Calculated properties

| Compound | Case | Functional | Remark | Result |
|---|---|---|---|---|
| α-cristobalite SiO₂(101) surface with 4.9 single silanol groups per nm² | Cl atom (in Cl2H2NV; bonded to V; one of 2 alike) of the adsorbed product of the step O-VCl3* + NH3 → O-VCl2(NH2)* + HCl (earlier: VCl4 binds at O-H and loses Cl as HCl), coverage 0.61 per nm² | HSE06 ΔSCF on r²SCAN+rVV10 geometries | not checked against measurements; the product may have lower forms | Cl 2p3/2 binding energy shift relative to Cl bonded to H in gas-phase HCl -2.44 eV |
| amorphous HfO₂ with a surface fluorine density of 6.7 nm⁻² | Cl atom (bonded to 2 F, and to O of the surface) of intact adsorbed ClF3, coverage 0.84 per nm² | HSE06 ΔSCF on r²SCAN+rVV10 geometries | not checked against measurements; one small patch, and a learned potential made the glass; the surface is metastable, as it has a lower form; partly dissociated, with a bond stretched by over 18%; at best metastable, as a reacted form is lower; less sure, as electrons probably drifted into a level that the hole pulls down | Cl 2p3/2 CLS relative to Cl coordinated to 3 F in an isolated ClF₃ molecule -2.81 eV |